DFT results

Calculations on cubic AlF3 (biaxial ε_∥ = +2%, (001) plane) with PBEsol yield an average electron effective mass of 0.55 m₀.

Calculations on Mn2NiCuSb2 [R3m] (-1.6% uniaxial strain along [0001]) with PBEsol yield a cell volume per atom of 17.1 Å3/atom.

Calculations on FeTlOF3 [P2_1, No. 4] with PBE+U yield a net spin moment of 0.00 μB/atom.

Calculations on HfZr3O8 [P1, No. 1] (+3% uniaxial strain parallel to [001]) with GW (G0W0 from PBE) yield a computed minimum vertical band gap of 5.342 eV.